reaction of the OH⁻ anion with GeCl(OH)₂–OGeH₃ (model compound for GeO₂) that cleaves the Ge–O linkage in water, 3 additional explicit water molecules, 1 M etchant, associative mechanism
functional: ωB97M-V/C-PCM//B3LYP-D4
remark: this method missed its lab check; the change with temperature is unreliable
log10 of the pseudo-first-order Eyring rate constant per bond in s⁻¹ at 80 °C and 1 mol/L etchant: 3.3

reaction of the OH⁻ anion with B(OH)₂–NHSiH₃ (model compound for SiBN) that cleaves the B–N linkage in water, 3 additional explicit water molecules, 1 M etchant, associative mechanism
functional: DLPNO-CCSD(T)/CBS//B3LYP-D4 plus ωB97M-V/SMD solvation
remark: this method missed its lab check; the change with temperature is unreliable
log10 of the pseudo-first-order Eyring rate constant per bond in s⁻¹ at 80 °C and 1 mol/L etchant: 1.8

F⁻ attack on a GeH(SiH₃)₂-SiH₃ cluster representing SiGe with Ge–Si bond rupture in aqueous medium, 3 additional explicit water molecules, 1 M etchant, direct pathway without adduct formation
functional: LC-ωPBE-D3(BJ)/SMD//B3LYP-D4
remark: this method missed its lab check; the change with temperature is unreliable; ωB97M-V's barriers for Ge and SiGe are far above those from measured etch rates
log10 of the pseudo-first-order Eyring rate constant per bond in s⁻¹ at 80 °C and 1 mol/L etchant: -17.1

aqueous oxidation of the Si-Si bond of Si(OH)-Si across the dimer of a nine-atom cage cut from Si(100) and capped with H (a cluster model of silicon) by HO2⁻, with 3 extra water molecules treated explicitly, 1 mol L⁻¹ etchant, oxidation via a multistep mechanism
functional: PBE0-D3(BJ)/SMD//B3LYP-D4
remark: this method missed its lab check; the change with temperature is unreliable
log10 of the pseudo-first-order Eyring rate constant per bond in s⁻¹ at 80 °C and 1 mol/L etchant: 6.0

aqueous cleavage of the Sn-O bond of Sn(CH3)(OH)2-OSn(OH)2CH3 (a cluster model of a tin-oxo resist) by Cl⁻, 3 extra explicit H2O, [etchant] = 1 M, incoming ligand coordinates to the metal first
functional: ωB97M-V/C-PCM//B3LYP-D4
remark: this method missed its lab check; the change with temperature is unreliable; the metal has fewer neighbors than in many solids, so may react far more easily than its film; the metal may hold too few waters; ωB97M-V's barriers on metals are below measured ones; forms with a further bridge, which can be much lower, were left out
log10 of the pseudo-first-order Eyring rate constant per bond in s⁻¹ at 80 °C and 1 mol/L etchant: 7.7

aqueous Si–N cleavage of the Si(NHSiH₃)₂(OH)-NHSiH₃ cluster model of SiN_x with water as the reactant and NH₃ as the promoter, 3 additional explicit water molecules, 1 M etchant, associative mechanism
functional: ωB97M-V/C-PCM//B3LYP-D4
remark: this method missed its lab check; the change with temperature is unreliable; ωB97M-V's Si-N barriers are far below those from measured etch rates
log10 of the pseudo-first-order Eyring rate constant per bond in s⁻¹ at 80 °C and 1 mol/L etchant: -0.9

B-O bond-breaking reaction of water with the borosilicate glass model BF₂-OSi(OH)₃ in aqueous solution, +3 explicit H2O, pure H2O, associative
functional: LC-ωPBE-D3(BJ)/SMD//B3LYP-D4
remark: this method missed its lab check; the change with temperature is unreliable
decadic logarithm of the Eyring–Polanyi rate per bond in s⁻¹ at 80 °C in neat water: 5.4
decadic logarithm of the Eyring–Polanyi rate per bond in s⁻¹ at 160 °C in neat water: 7.0

the aqueous cleavage of the Si-C bond of Si(OH)3-CH2OH (a cluster model of a low-k film, as made or after a plasma) by HF2⁻, 3 further explicit waters, etchant at 1 mol/L, associative path
functional: ωB97M-V/C-PCM//B3LYP-D4
remark: this method missed its lab check; the change with temperature is unreliable; B3LYP-D4 and ωB97M-V disagree, so the saddle may be misplaced
log10 of the pseudo-first-order Eyring rate constant per bond in s⁻¹ at 80 °C and 1 mol/L etchant: -9.4

Si-N bond breaking by acid hydrolysis (H₃O⁺ in water, Si3N4 cluster model SiH(OH)₂-NHSiH₃), 3 additional explicit water molecules, 1 M etchant, associative mechanism
functional: ωB97M-V/C-PCM//B3LYP-D4
remark: this method missed its lab check; the change with temperature is unreliable; the vibrations don't confirm a saddle; ωB97M-V's Si-N barriers are far below those from measured etch rates
log10 of the pseudo-first-order Eyring rate constant per bond in s⁻¹ at 80 °C and 1 mol/L etchant: 6.7
log10 of the pseudo-first-order Eyring rate constant per bond in s⁻¹ at 160 °C and 1 mol/L etchant: 6.1

Si–Si scission by F⁻(aq) at SiH₂-Si in a Si(100) cluster model (edge site, H-terminated Si10 cage), 3 additional explicit water molecules, 1 M etchant, direct pathway without adduct formation
functional: ωB97M-V/C-PCM//B3LYP-D4
remark: this method missed its lab check; the change with temperature is unreliable
log10 of the pseudo-first-order Eyring rate constant per bond in s⁻¹ at 80 °C and 1 mol/L etchant: -2.0

aqueous-phase H₂O₂ oxidation of the Si(OH)₃-SiH₃ cluster model of Si at its Si-Si bond, 1 further explicit water, etchant at 1 mol/L, multistep oxidation
functional: ωB97M-V/C-PCM//B3LYP-D4
remark: this method missed its lab check; the change with temperature is unreliable
log10 of the pseudo-first-order Eyring rate constant per bond in s⁻¹ at 80 °C and 1 mol/L etchant: -5.3

the aqueous cleavage of the Si-Si bond of SiH(SiH3)2-SiH3 (a cluster model of silicon) by HCl, 3 further explicit waters, etchant at 1 mol/L, its parts already together, direct path with no adduct
functional: r2SCAN-D4/SMD//B3LYP-D4
remark: this method missed its lab check; the change with temperature is unreliable
decadic logarithm of the Eyring–Polanyi rate per bond in s⁻¹ at 80 °C with the pre-formed etchant complex at 1 mol dm⁻³: -9.7

aqueous cleavage of the Si-N bond of Si(OH)3-NHSiH3 (a cluster model of silicon nitride) by HO2⁻ (keeping its O-O bond), 3 additional explicit water molecules, 1 M etchant, associative mechanism
functional: ωB97M-V/C-PCM//B3LYP-D4
remark: this method missed its lab check; the change with temperature is unreliable; ωB97M-V's Si-N barriers are far below those from measured etch rates
log10 of the pseudo-first-order Eyring rate constant per bond in s⁻¹ at 80 °C and 1 mol/L etchant: 4.4

aqueous cleavage of the Si-C bond of Si(OH)3-C2H5 (a cluster model of a low-k film, as made or after a plasma) by HF, 3 additional explicit water molecules, 1 M etchant, associative mechanism
functional: LC-ωPBE-D3(BJ)/SMD//B3LYP-D4
remark: this method missed its lab check; the change with temperature is unreliable
log10 of the pseudo-first-order Eyring rate constant per bond in s⁻¹ at 80 °C and 1 mol/L etchant: -13.2

aqueous cleavage of the Si-Si bond of SiH2(OH)-SiH2PH2 (a cluster model of phosphorus-doped silicon) by HF, 3 additional explicit water molecules, 1 M etchant, associative mechanism
functional: DLPNO-CCSD(T)/CBS//B3LYP-D4 plus ωB97M-V/SMD solvation
remark: this method missed its lab check; the change with temperature is unreliable
log10 of the pseudo-first-order Eyring rate constant per bond in s⁻¹ at 80 °C and 1 mol/L etchant: -2.0

cleavage of the Si–C bond in Si(OH)₂F-CH₃, a molecular model of low-k organosilicate glass, by the OH⁻ ion in water, 3 additional explicit water molecules, 1 M etchant, associative mechanism
functional: r2SCAN-D4/SMD//B3LYP-D4
remark: this method missed its lab check; the change with temperature is unreliable
log10 of the pseudo-first-order Eyring rate constant per bond in s⁻¹ at 80 °C and 1 mol/L etchant: -7.0